rev-vdW-DF2 gives the reaction CHC(CF3)O* + O* → CC(CF3)O* + OH* on Rh(100) (remark: this method missed its lab check) an Ea relative to separately adsorbed reactants of 0.85 eV.

rev-vdW-DF2 predicts that fluorine-assisted abstraction CH3OH* + F* → CH3O* + HF* on Ir(211) precovered with 12.8 F per nm² (1.09 nm² of surface per periodic cell) (remark: this method missed its lab check on clean surfaces' barriers; the layer rearranges into a higher form than its reference, and a lower one may exist; the top lies below the separated reactants or products) has an Ea relative to separately adsorbed reactants of 0.64 eV.

RPBE//rev-vdW-DF2 predicts that fluorine-assisted abstraction SiH4* + F* → SiH3* + HF* on Mo(321) precovered with 10.8 F per nm² (1.11 nm² of surface per periodic cell) (remark: the layer rearranges into a higher form than its reference, and a lower one may exist; an adsorbed state may be short-lived; it may split as it lands) has an Ea relative to separately adsorbed reactants of 1.41 eV.

r2SCAN+rVV10//rev-vdW-DF2 gives the reaction Ru(acac)2(CO)2* + O* → Ru(acac)(CO)2* + CH3C(O)2CHC(CH3)O* on Ru(10-15) precovered with 5.9 O per nm² (1.69 nm² cell, acac: acetylacetonate) (remark: the same calculation in rev-vdW-DF2 missed its lab check on clean surfaces' barriers; the layer rearranges into a higher form than its reference, and a lower one may exist; the barrier may be too high, as the path starts above the reactants' lowest state; the saddle has no imaginary mode on a rigid slab; the search may have missed a lower arrangement of the layer; DFT didn't follow the whole path) an Ea relative to separately adsorbed reactants of 2.38 eV.

RPBE//rev-vdW-DF2 gives adsorbed SiCH3 + adsorbed H → adsorbed CH4 + adsorbed Si over W(110) (remark: only an estimate, as no saddle converged) an Ea relative to separately adsorbed reactants of 1.91 eV.